With r2SCAN-L, we obtain for Bi_In (next to 2 Sb and 4 Se) in In2SbSe in No. 123 (substitution level 1/16) a DOS near E_F (about ±0.4 eV) of 0.322 states/eV per atom.